r2SCAN+rVV10 predicts that benzene adsorbed on bare W(110) (not dissociated, surface concentration 0.88E14 cm-2) has a shortest C-W bond length between adsorbate and surface of 2.18 Å, a largest adsorption-induced change in C-C bond length of 0.075 Å and a largest-magnitude change in C-H bond length on adsorption (signed) of 0.029 Å.